DFT results

rhombohedral CrO2Zn [R-3m, no. 166] by DFT-r2SCAN → ΔEf -1.7 eV atom⁻¹
rhombohedral InS3Sc3Se3 [R3, no. 146] by DFT-HSE06 → ΔEf -1.6 eV atom⁻¹
Fe2Al [P-3m1] by DFT (LDA) → ΔEf -0.3 eV atom⁻¹
hexagonal Bi2CaSn2 [P6_3/mmc, no. 194] by DFT-PBEsol → ΔEf -0.2 eV atom⁻¹
tetragonal AsBInSb [P4/mmm, no. 123] by OFR2 → ΔEf 0.7 eV atom⁻¹
trigonal AsGa6N4P [P3m1, no. 156] by DFT-PBEsol → ΔEf -0.3 eV atom⁻¹
monoclinic S3SeSnW [Pm, no. 6] by r2SCAN+rVV10 → ΔEf -0.5 eV atom⁻¹
hexagonal AlPdTi [P6_3/mmc, no. 194] by DFT-HSE06 → ΔEf -0.8 eV atom⁻¹
Fe2NiPt [P4/mmm] by SevenNet-0 (machine-learned potential) → ΔEf -0.1 eV atom⁻¹
Nb2TaVGe2 [Immm] by MACE-MPA-0 (machine-learned potential) → ΔEf -0.4 eV atom⁻¹
orthorhombic AgAl4Au3O8 [Imm2, no. 44] by DFT-PBEsol → ΔEf -2.0 eV atom⁻¹
trigonal ordered CdSe0.5Te0.5 [P3m1, no. 156] by DFT-r2SCAN → ΔEf -0.6 eV atom⁻¹
orthorhombic CoIrNiSi6 [Imm2, no. 44] by r2SCAN+rVV10 (remark: doubtful: it includes the strain energy of another functional's geometry) → ΔEf -0.5 eV atom⁻¹
monoclinic Mo3NbSe6Te2 [Cm, no. 8] by rev-vdW-DF2 → ΔEf -0.6 eV atom⁻¹
ZrPtSe2Te2 [P-3m1] by rev-vdW-DF2 → ΔEf -0.8 eV atom⁻¹
trigonal CrI6LiRb2 [P-3m1, no. 164] by WC → ΔEf -1.2 eV atom⁻¹
TiNb2Ge2 [P4/mbm] by DFT-r2SCAN → ΔEf -0.6 eV atom⁻¹
monoclinic HfO8V3 [C2/m, no. 12] by DFT-PBEsol → ΔEf -2.7 eV atom⁻¹
orthorhombic ordered W0.5Mo0.5Pt [Cmmm, no. 65] by DFT-PBEsol → ΔEf -0.3 eV atom⁻¹
tetragonal CoRhZr4 [I422, no. 97] by PET-OMat-S (machine-learned potential) → ΔEf -0.4 eV atom⁻¹
monoclinic CoNb4Ni3Si4 [Pm, no. 6] by MACE-MPA-0 (machine-learned potential) → ΔEf -0.7 eV atom⁻¹
orthorhombic IrLaSi2 [Cmcm, no. 63] by optB88-vdW (remark: doubtful: it includes the strain energy of another functional's geometry) → ΔEf -0.9 eV atom⁻¹
hexagonal CoFe3Nb2 [P6_3/mmc, no. 194] by GAM (remark: doubtful) → ΔEf 0.0 eV atom⁻¹
CrCoCuIn [P4/nmm] by MS1 (remark: doubtful: it includes the strain energy of another functional's geometry) → ΔEf 0.1 eV atom⁻¹
orthorhombic La4SbSe2Si [Imma, no. 74] by DFT-PBEsol → ΔEf -1.5 eV atom⁻¹
monoclinic CuO4SnZn2 [P2/m, no. 10] by DFT-PBEsol → ΔEf -1.1 eV atom⁻¹
trigonal Cu3Na3NiO6Zn2 [P31m, no. 157] by vdW-DF2 (remark: doubtful: it includes the strain energy of another functional's geometry) → ΔEf -1.2 eV atom⁻¹
rhombohedral AgSb2Te4 [R-3m, no. 166] by MACE-MPA-0 (machine-learned potential) (remark: doubtful: it includes the strain energy of another functional's geometry) → ΔEf -0.1 eV atom⁻¹
rhombohedral Cu2Fe3 [R-3m, no. 166] by DFT-r2SCAN (remark: not the ground state; doubtful) → ΔEf 0.1 eV atom⁻¹
rhombohedral Ba2LaO6Ta [R-3, no. 148] by MS2 (remark: doubtful: it includes the strain energy of another functional's geometry) → ΔEf -3.1 eV atom⁻¹
trigonal Au4Ga3Pb3 [P3m1, no. 156] by WC (remark: doubtful: it includes the strain energy of another functional's geometry) → ΔEf -0.1 eV atom⁻¹
hexagonal CaGeHg [P6_3/mmc, no. 194] by r2SCAN+D3(BJ) (remark: doubtful: it includes the strain energy of another functional's geometry) → ΔEf -0.5 eV atom⁻¹